Calculated properties

When the gas-phase dissociation WO2(NH2)2 → WO(NH2)2 + O is calculated with CCSD(T)//ωB97X-D3(BJ) (remark: not checked against measurements), the bond dissociation energy at 0 K is 7.15 eV.
We ran B2GP-PLYP-D3(BJ)//ωB97X-D3(BJ) on the gas-phase dissociation AlCl(OEt) → Al(OEt) + Cl (remark: not checked against measurements) and found that its bond dissociation energy at 0 K is 2.98 eV.
We ran B2GP-PLYP-D3(BJ)//ωB97X-D3(BJ) on the gas-phase dissociation ZnCl2(SMe2) → ZnCl(SMe2) + Cl (remark: not checked against measurements) and found that its bond dissociation energy at 0 K is 4.55 eV.
When the gas-phase dissociation PO(OMe) → P(OMe) + O is calculated with CCSD(T)//ωB97X-D3(BJ) (remark: not checked against measurements), the bond dissociation energy at 0 K is 7.12 eV.
We ran B2GP-PLYP-D3(BJ)//ωB97X-D3(BJ) on the gas-phase dissociation Pt(CO)3(NH3) → Pt(CO)3 + NH3 (remark: not checked against measurements) and found that its bond dissociation energy at 0 K is 0.28 eV.
When the dissociation of NHBr2 into NBr2 and H in the gas phase is calculated with r2SCAN-D4//ωB97X-D3(BJ) (remark: not checked against measurements), the bond dissociation energy at 0 K is 3.20 eV.
We ran r2SCAN-D4//ωB97X-D3(BJ) on the gas-phase dissociation W(tBu)F5 → WF5 + tBu (remark: not checked against measurements) and found that its bond dissociation energy at 0 K is 1.84 eV.
We ran ωB97M-V//ωB97X-D3(BJ) on the dissociation of HfI4 into HfI3 and I in the gas phase (remark: not checked against measurements) and found that its bond dissociation energy at 0 K is 3.58 eV.
When the gas-phase dissociation GaMe2(dmp) → GaMe2 + dmp (dmp: 3-dimethylaminopropyl) is calculated with r2SCAN-D4//ωB97X-D3(BJ) (remark: not checked against measurements), the bond dissociation energy at 0 K is 3.57 eV.
When the gas-phase dissociation TiCl2I → TiClI + Cl is calculated with PBE0-D3(BJ)//ωB97X-D3(BJ) (remark: not checked against measurements), the bond dissociation energy at 0 K is 4.40 eV.
We ran ωB97M-V//ωB97X-D3(BJ) on the gas-phase dissociation VBr4 → VBr3 + Br (remark: not checked against measurements; unsure, as CCSD(T) disagrees) and found that its bond dissociation energy at 0 K is 2.11 eV.
We ran r2SCAN-D4//ωB97X-D3(BJ) on the reaction AlH(SiH3)(g) → AlH(g) + SiH3(g) (remark: not checked against measurements) and found that its bond dissociation energy at 0 K is 1.73 eV.
We ran PBE0-D3(BJ)//ωB97X-D3(BJ) on the gas-phase dissociation MoI5 → MoI4 + I (remark: not checked against measurements) and found that its bond dissociation energy at 0 K is 0.74 eV.
We ran PBE0-D3(BJ)//ωB97X-D3(BJ) on the reaction SnCl2(AsH3)(g) → SnCl2(g) + AsH3(g) (remark: not checked against measurements) and found that its bond dissociation energy at 0 K is 0.40 eV.
When the gas-phase dissociation GeMe3(OCH2CF3) → GeMe2(OCH2CF3) + CH3 is calculated with B2GP-PLYP-D3(BJ)//ωB97X-D3(BJ) (remark: not checked against measurements), the bond dissociation energy at 0 K is 3.39 eV.
We ran ωB97M-V//ωB97X-D3(BJ) on the reaction W(C6H6)(CO)2(g) → W(C6H6)(CO)(g) + CO(g) (remark: not checked against measurements; far from the other functionals) and found that its bond dissociation energy at 0 K is 2.26 eV.
We ran PBE0-D3(BJ)//ωB97X-D3(BJ) on the dissociation of AsOCl2 into AsOCl and Cl in the gas phase (remark: not checked against measurements) and found that its bond dissociation energy at 0 K is 1.46 eV.
When the gas-phase dissociation Si(NHtBu) → Si + NHtBu is calculated with r2SCAN-D4//ωB97X-D3(BJ) (remark: not checked against measurements), the bond dissociation energy at 0 K is 4.08 eV.
We ran PBE0-D3(BJ)//ωB97X-D3(BJ) on the gas-phase dissociation AsHMe → AsH + CH3 (remark: not checked against measurements) and found that its bond dissociation energy at 0 K is 2.51 eV.
When the dimer-to-monomer reaction (AlF3)2 → AlF3 + AlF3 in the vapor phase is calculated with PBE0-D3(BJ)//ωB97X-D3(BJ) (remark: not checked against measurements), the bond dissociation energy at 0 K is 2.06 eV.
When the gas-phase dissociation SnMe2(SiH3) → SnMe2 + SiH3 is calculated with ωB97M-V//ωB97X-D3(BJ) (remark: not checked against measurements), the bond dissociation energy at 0 K is 1.65 eV.
We ran CCSD(T)//ωB97X-D3(BJ) on the gas-phase dissociation AlCl(NHtBu) → Al(NHtBu) + Cl (remark: not checked against measurements) and found that its bond dissociation energy at 0 K is 3.30 eV.
When the dissociation of WCl2Br into WClBr and Cl in the gas phase is calculated with PBE0-D3(BJ)//ωB97X-D3(BJ) (remark: not checked against measurements; a ground state's spin is unsure), the bond dissociation energy at 0 K is 4.43 eV.
When the reaction CF3CH2OH(g) → CF3(g) + CH2OH(g) (parent molecule: 2,2,2-trifluoroethanol) is calculated with PBE0-D3(BJ)//ωB97X-D3(BJ) (remark: not checked against measurements), the bond dissociation energy at 0 K is 3.88 eV.